Computed values

r2SCAN+D3(BJ) run on Mo3WSeS7 (space group No. 8) finished: energy of mixing from Mo3WS8 and Mo3WSe8 in the Imm2 structure = -0.154 meV/atom
HISS+SOC run on Mo3WSe6S2 (space group No. 8) (remark: doubtful: it includes the strain energy of another functional's geometry) finished: energy of mixing from Mo3WS8 and Mo3WSe8 in the Imm2 structure = 1.592 meV/atom